First-principles data

- SiGe (space group F-43m) doped with 7.3×10²⁰ cm⁻³ O occupying 3.12% of the Ge sublattice, ordered alloy, periodic array of neutral dopants, at the undoped r2SCAN lattice, site symmetry mm2: DFT (r2SCAN) (remark: not checked against measurements) mean nearest-neighbour distance of oxygen 2.395 Å, shortest bond length around O 1.685 Å, longest bond distance from O to its first coordination shell 3.105 Å, off-site displacement of the oxygen atom 1.15 Å, average first-nearest-neighbor (1NN) distance at the host site prior to substitution 2.402 Å, mean normal strain (εxx + εyy + εzz)/3 on freeing the cell -0.333 %